According to r²SCAN+rVV10, the ligand transfer F* + SiCl2(CH3)2 → Cl* + SiFCl(CH3)2, which hands Cl to the added Ga atom (originally bonded to 6 F) on GaF3(01-12) with one added GaF3 unit (2.01 nm² cell) has a chlorine-gallium distance in the transition-state geometry, for the bond that forms of 2.28 Å, a silicon-fluorine distance in the transition-state geometry, for the bond that forms of 1.93 Å, an interatomic Si-Cl distance in the activated complex (bond cleaved by the reaction) of 2.43 Å, a F–Ga distance at the saddle point, shorter of two bonds broken by the reaction of 1.86 Å, a F-Ga interatomic distance at the saddle point, longer of two bonds the reaction breaks of 3.42 Å and a lower-bound estimate of the imaginary harmonic frequency at the transition state of 75 cm⁻¹.